DFT results

r2SCAN predicts that Y4Ge3S12 (R3c) has a volume per atom of 21.7 Å3/atom.